formula & symmetry & case & theory & remark & result \\
\hline
H3PO4-mediated Ti–O bond scission in the TiO2 model cluster Ti(OH)2F-OTi(OH)3 in water & - & 3 extra explicit H2O, [etchant] = 1 M, incoming ligand coordinates to the metal first & ωB97M-V/C-PCM//B3LYP-D4 & this method missed its lab check; includes the metal's uptake of water; the metal may hold too few waters; forms with a further bridge, which can be much lower, were left out & Gibbs energy of the reactant complex relative to the separated reactants (25 °C) 11.4 kJ/mol; Gibbs energy of the first transition state relative to the separated reactants (Ti-O forms, 25 °C) 0.3 kJ/mol; Gibbs energy of the first intermediate relative to the separated reactants (with the bond whole and a new group other than water on the metal, 25 °C) -28.6 kJ/mol; Gibbs energy of the second transition state relative to the separated reactants (H transfer, 25 °C) 4.6 kJ/mol; Gibbs energy of the second intermediate relative to the separated reactants (with the bond whole and a new group other than water on the metal, 25 °C) -13.3 kJ/mol; Gibbs energy of the product complex relative to the separated reactants (25 °C) 11.7 kJ/mol \\
ordered PbZr0.5Ti0.5O3 & No. 160 & tungsten replacing zirconium (WZr) & r2SCAN & - & distance from the W atom to its nearest neighbour, O (charge +2) 1.83 Å; displacement of the W atom from the lattice site (charge +2) 0.06 Å; distance from the W atom to its nearest neighbour, O (charge +1) 1.80 Å; displacement of the W atom from the lattice site (charge +1) 0.09 Å \\
c-Si & - & oxygen–nitrogen defect pair (O_i–N_i), charge +1, Cs symmetry, local vibrational mode: the 2nd highest of 6 & RPBE at r²SCAN's lattice & - & harmonic wavenumber (64-site cell, one k-point) 792 cm-1 \\
B on Si's site with added H near the interface of amorphous SiO2 on amorphous InGaZnO4 (model 2) & - & 3.0 Å into the amorphous SiO2 from interface 1 & HSE06 & one site in one model; one charge is only metastable; this method missed its lab check & transition level above valence band of amorphous InGaZnO4 (+1/0) -1.03 eV \\
bare anatase TiO2(101) & - & etch step Br2(g) → Br (on 1 O) + Br (on 1 Ti) (Br2 breaking its Br-Br bond), 1.16 nm² cell & r²SCAN+rVV10 & charges from the smooth valence density & total Bader charge of the atoms that came from the gas (at the transition state) -0.16 e; total Bader charge of the atoms that came from the gas (with the products adsorbed) -0.14 e \\
non-crystalline In–Ga–Zn oxide with [In]:[Ga]:[Zn] = 2:1:2 & - & O atom (bonded to 1 In, 1 Ga and 2 Zn; 3.65 Å from the defect) at interstitial H (charge -1; as a hydroxyl; nearest metals Ga at 2.5 Å, Ga at 2.6 Å, Zn at 2.7 Å, Zn at 2.7 Å and Zn at 3.0 Å) & HSE06 on r²SCAN geometries & such values missed their lab check; a learned potential made the glass; it may ionize in a larger cell; metals trap two of the electrons, and in HSE06 such forms are almost never as stable as charge +1; includes a lasting rearrangement of the glass & quadrupole coupling C_Q of ¹⁷O 4.01 MHz \\
the reaction CH3C* + O* → CH2C* + OH* on Rh(211) & - & - & r²SCAN+rVV10//rev-vdW-DF2 & the same calculation in rev-vdW-DF2 missed its lab check; the slab's lower magnetic state isn't used & activation barrier from the separately adsorbed reactants 0.83 eV \\
Cl-adsorbed freestanding monolayer WSe2 & - & adsorbate density 0.66 nm^-2 & RPBE-D3//r²SCAN+rVV10 & not checked against measurements & adsorption energy (negative if bound) -1.03 eV; adsorption energy (against half a free Cl2 molecule) 0.26 eV \\
clean GaAs(110) slab & - & O atom (in O2; bonded to O, and to As of the surface) of reacted O3 (split into O2 (on As and Ga) and O (on Ga)), 0.74 nm⁻² coverage & r²SCAN ΔSCF on r²SCAN+rVV10 geometries & not checked against measurements; other products may be lower; less sure, as electrons probably drifted into a level that the hole pulls down & core-level O 1s binding-energy shift (relative to O bonded to O in gaseous O3) -5.20 eV; final-state (screening) part of the O 1s shift (relative to O bonded to O in gaseous O3) -4.14 eV \\
amorphous In-Ga-Zn oxide (In:Ga:Zn = 1:3:2) & - & metal with a share of the trapped electrons at an O vacancy holding one H (charge -1; with two electrons trapped on metals) & HSE06 on r²SCAN geometries & such values missed their lab check; a learned potential made the glass; most sites may ionize in a larger cell; some sites include a lasting rearrangement of the glass; most sites are probably less stable than at charge +1 & size of the quadrupole coupling C_Q of ⁶⁷Zn (mean over 5 sites where that is Zn) 24.4 MHz; size of the quadrupole coupling C_Q of ⁶⁷Zn (lowest of 5 sites where that is Zn) 13.1 MHz; size of the quadrupole coupling C_Q of ⁶⁷Zn (highest of 5 sites where that is Zn) 45.9 MHz; scatter (1σ) of the size of the quadrupole coupling C_Q of ⁶⁷Zn (over 5 sites where that is Zn) 13.3 MHz \\
Mn at the Σ3 (111)[1-10] symmetric tilt grain boundary (coherent twin) in fcc Cu & - & substituting for Cu, 3.01 solute atoms per nm² & r²SCAN + Landauer transport & this method missed its lab check on pure metals' clean boundaries; the solute hardly binds there; the solute's site lies off the boundary plane; what a magnetic solute adds depends strongly on the functional; may not be converged & specific resistance of one spin channel alone (spin up) 0.0671 fΩ m²; specific resistance of one spin channel alone (spin down) 0.437 fΩ m² \\
non-crystalline In–Ga–Zn oxide with [In]:[Ga]:[Zn] = 1:2:1 & - & Ga atom (bonded to 4 O; 3.80 Å from the defect) at interstitial H (charge -1; as a hydroxyl; nearest metals Ga at 2.4 Å, In at 2.5 Å, Ga at 3.0 Å, In at 3.3 Å and Ga at 3.3 Å) & r2SCAN & not checked against measurements; a learned potential made the glass; metals trap two of the electrons, and in HSE06 such forms are almost never as stable as charge +1; includes a lasting rearrangement of the glass; without the cell's charged background, about 0.2 eV higher per unit of positive charge; with the core hole its sign may differ & initial-state Ga 1s binding-energy shift (relative to its element's mean in the defect-free film) 0.01 eV; initial-state Ga 1s binding-energy shift (relative to the same atom without the defect) -0.04 eV \\
isolated system of one neutral sodium atom and one neutral hafnium atom & - & zero of energy at infinitely separated atoms, lowest electronic state obtained & scalar-relativistic MP2 & not checked against measurements; lacks spin-orbit coupling, which matters here; less sure, as one determinant describes the pair poorly & interaction energy (2.4 Å apart) 0.898 eV; interaction energy (2.6 Å apart) 0.494 eV \\
gas-phase reaction SiH3I → SiH3 + I & - & - & a collision-limit estimate on PBE0-D3(BJ) & not checked against measurements & log10 of an upper bound on the high-pressure rate constant in s⁻¹ (200 °C) -16.7; log10 of an upper bound on the high-pressure rate constant in s⁻¹ (300 °C) -10.9; log10 of an upper bound on the high-pressure rate constant in s⁻¹ (400 °C) -6.9 \\
C36 TaZn2 & No. 194 & - & r²SCAN+rVV10//rev-vdW-DF2 & not checked against measurements & harmonic free energy of formation at 200 °C -0.130 eV/atom; harmonic free energy of formation at 300 °C -0.122 eV/atom; harmonic free energy of formation at 400 °C -0.113 eV/atom \\
gaseous MgCpBr & - & name: bromo(cyclopentadienyl)magnesium & CCSD(T)//ωB97X-D3(BJ) & not checked against measurements & vertical ionization energy 9.24 eV; adiabatic ionization energy 8.83 eV; adiabatic electron affinity 0.38 eV; anion vertical detachment energy 1.25 eV \\